DFT results

Task: estimate the DFT (r2SCAN) result for Au$_2$GeTe in #166.
Answer: EFG V$_{zz}$ (Au) 2.72 ×10²¹ V/m², asymmetry parameter of the electric field gradient at Au 0.00, magnitude of e²qQ/h at the Au site 36.0 MHz and max. NQR freq. (Au) 18.0 MHz

Q: What does DFT (r2SCAN) give for ordered Mg$_{0.75}$Hg$_{0.25}$ in #194?
A: The EFG V$_{zz}$ (Hg) is 0.14 ×10²¹ V/m², the asymmetry parameter of the electric field gradient at Hg is 0.00, the magnitude of e²qQ/h at the Hg site is 1.34 MHz and the max. NQR freq. (Hg) is 0.668 MHz.

Task: estimate the DFT (r2SCAN) result for AuIrS2 in R-3m.
Answer: EFG V$_{zz}$ (Au) -49.3 ×10²¹ V/m², asymmetry parameter of the electric field gradient at Au 0.00, magnitude of e²qQ/h at the Au site 652 MHz, max. NQR freq. (Au) 326 MHz, EFG V$_{zz}$ (Ir) 14.5 ×10²¹ V/m² and asymmetry parameter of the electric field gradient at Ir 0.00

Q: What does DFT (r2SCAN) give for IrRbO$_4$ in #15?
A: The EFG V$_{zz}$ (Ir) is 5.47 ×10²¹ V/m² and the asymmetry parameter of the electric field gradient at Ir is 0.48.

Q: What does DFT (r2SCAN) give for In$_2$PtMg$_6$ in #189?
A: The EFG V$_{zz}$ (Pt) is 13.2 ×10²¹ V/m² and the asymmetry parameter of the electric field gradient at Pt is 0.00.

Task: estimate the DFT (r2SCAN) result for HgKF$_4$ in #140.
Answer: EFG V$_{zz}$ (Hg) 25.5 ×10²¹ V/m² and asymmetry parameter of the electric field gradient at Hg 0.39

Q: What does DFT (r2SCAN) give for IrRuSrGe$_2$ in #119?
A: The EFG V$_{zz}$ (Ru) is 2.30 ×10²¹ V/m².

Q: What does r2SCAN+rVV10 give for ordered SnTe$_{0.5}$Se$_{0.5}$ in #166?
A: The EFG V$_{zz}$ (Sn) is -0.14 ×10²¹ V/m² and the asymmetry parameter of the electric field gradient at Sn is 0.00.

Task: estimate the DFT (r2SCAN) result for Al$_3$IrHf$_3$Ge$_2$ in #189.
Answer: EFG V$_{zz}$ (Hf) -10.8 ×10²¹ V/m², asymmetry parameter of the electric field gradient at Hf 0.86, magnitude of e²qQ/h at the Hf site 880 MHz, max. NQR freq. (Hf) 174 MHz, EFG V$_{zz}$ (Ir) -3.44 ×10²¹ V/m² and asymmetry parameter of the electric field gradient at Ir 0.00

Task: estimate the DFT (r2SCAN) result for Pt$_8$LaSrB$_2$ in #191.
Answer: EFG V$_{zz}$ (B) -0.28 ×10²¹ V/m², magnitude of e²qQ/h at the B site 0.273 MHz and max. NQR freq. (B) 0.137 MHz

Task: estimate the DFT (r2SCAN) result for InIrRh$_2$B in #123.
Answer: EFG V$_{zz}$ (Rh) -1.91 ×10²¹ V/m², asymmetry parameter of the electric field gradient at Rh 0.04, EFG V$_{zz}$ (Ir) -23.2 ×10²¹ V/m², asymmetry parameter of the electric field gradient at Ir 0.00, magnitude of e²qQ/h at the Ir site 458 MHz and max. NQR freq. (Ir) 229 MHz

Task: estimate the DFT (r2SCAN) result for IrCoMg$_2$P$_2$ in #72.
Answer: EFG V$_{zz}$ (Ir) -1.66 ×10²¹ V/m², asymmetry parameter of the electric field gradient at Ir 0.93, magnitude of e²qQ/h at the Ir site 32.7 MHz and max. NQR freq. (Ir) 18.6 MHz

Q: What does DFT (r2SCAN) give for Zn$_3$Ir$_2$NiZr$_3$ in #189?
A: The EFG V$_{zz}$ (Ir) is 29.1 ×10²¹ V/m², the asymmetry parameter of the electric field gradient at Ir is 0.00, the magnitude of e²qQ/h at the Ir site is 573 MHz and the max. NQR freq. (Ir) is 287 MHz.

Task: estimate the DFT (r2SCAN) result for Pt$_2$PdMg$_3$Sc$_3$ in #189.
Answer: EFG V$_{zz}$ (Pt) 12.0 ×10²¹ V/m² and asymmetry parameter of the electric field gradient at Pt 0.00

Task: estimate the DFT (r2SCAN) result for Hf2MnIr in P4/mmm.
Answer: EFG V$_{zz}$ (Ir) -19.7 ×10²¹ V/m², asymmetry parameter of the electric field gradient at Ir 0.00, magnitude of e²qQ/h at the Ir site 389 MHz and max. NQR freq. (Ir) 194 MHz

Q: What does DFT (r2SCAN) give for Pt2PdSi in Cmcm?
A: The EFG V$_{zz}$ (Pt) is 8.44 ×10²¹ V/m² and the asymmetry parameter of the electric field gradient at Pt is 0.99.

Task: estimate the DFT (r2SCAN) result for Ir$_2$CoGe$_4$ in #12.
Answer: EFG V$_{zz}$ (Ir) 18.1 ×10²¹ V/m² and asymmetry parameter of the electric field gradient at Ir 0.32

Task: estimate the DFT (r2SCAN) result for AuSc$_4$C$_2$As in #187.
Answer: EFG V$_{zz}$ (Au) 19.4 ×10²¹ V/m², asymmetry parameter of the electric field gradient at Au 0.00, magnitude of e²qQ/h at the Au site 257 MHz and max. NQR freq. (Au) 129 MHz

Q: What does DFT (r2SCAN) give for AuCu$_6$Pd$_{12}$ in #148?
A: The EFG V$_{zz}$ (Au) is -1.61 ×10²¹ V/m² and the asymmetry parameter of the electric field gradient at Au is 0.00.

Task: estimate the DFT (r2SCAN) result for IrY$_4$Si$_3$ in #25.
Answer: EFG V$_{zz}$ (Ir) -24.9 ×10²¹ V/m², asymmetry parameter of the electric field gradient at Ir 0.50, magnitude of e²qQ/h at the Ir site 491 MHz and max. NQR freq. (Ir) 256 MHz

Task: estimate the r2SCAN+rVV10 result for AuAgSr$_2$Sb$_2$ in #187.
Answer: EFG V$_{zz}$ (Au) 38.0 ×10²¹ V/m², asymmetry parameter of the electric field gradient at Au 0.00, magnitude of e²qQ/h at the Au site 502 MHz and max. NQR freq. (Au) 251 MHz

Task: estimate the DFT (r2SCAN) result for Au$_2$PtMg$_3$La$_3$ in #189.
Answer: EFG V$_{zz}$ (Pt) -1.84 ×10²¹ V/m², asymmetry parameter of the electric field gradient at Pt 0.00, EFG V$_{zz}$ (Au) 28.6 ×10²¹ V/m² and asymmetry parameter of the electric field gradient at Au 0.00

Q: What does DFT (r2SCAN) give for IrNi$_3$La$_2$Ge$_4$ in #99?
A: The EFG V$_{zz}$ (Ir) is -5.20 ×10²¹ V/m², the asymmetry parameter of the electric field gradient at Ir is 0.00, the magnitude of e²qQ/h at the Ir site is 103 MHz and the max. NQR freq. (Ir) is 51.3 MHz.

Q: What does DFT (r2SCAN) give for ZnIrNiZr in #119?
A: The EFG V$_{zz}$ (Ir) is 2.33 ×10²¹ V/m², the asymmetry parameter of the electric field gradient at Ir is 0.00, the magnitude of e²qQ/h at the Ir site is 46.0 MHz and the max. NQR freq. (Ir) is 23.0 MHz.